HfMoP$_4$Ta$_2$ (space group P3m1) was studied in HSE06 hybrid DFT, where its calculated band gap equals 0.00 eV.